DFT results

## SiO2 (C2/c, No. 15)
DFT (PBEsol) results
static dielectric constant: 4.0
lab value: SiO2 (amorphous): static permittivity 3.78 (298 K)

## TiSi2O6 (C2, No. 5), -1% biaxial strain in the (100) plane
r2SCAN meta-GGA results
static dielectric constant: 5.5

## BiTeCl (P63mc)
PBE+D3(BJ) results
remark: doubtful
static dielectric constant: 23.9

## GaAl2N3 (Cmc21, No. 36), -1.6% biaxial strain in the (001) plane
DFT (PBEsol) results
static dielectric constant: 8.9

## rock-salt LiCl, +0.8% uniaxial strain along [001]
DFT (PBEsol) results
static dielectric constant: 11.6
lab value: unstrained LiCl (Fm-3m): static permittivity 12 (table mostly at 300 K)

## LuOCl (P4/nmm)
r2SCAN meta-GGA results
remark: doubtful: it relaxed to a cell whose proportions differ from the given one's by over 8%
static dielectric constant: 17.9

## w-BN (P63mc, No. 186), +1.5% uniaxial strain along [0001]
PBEsol+D3(BJ) results
static dielectric constant: 6.9
lab value: unstrained BN (hexagonal, P63/mmc): static permittivity 4.15 (ceramic, 298 K, hot-pressed, 100 Hz to 100 MHz)

## CaSb2O6 (P-31m, No. 162), on the lattice of PbSb2O6
DFT (PBE) results
static dielectric constant: 13.7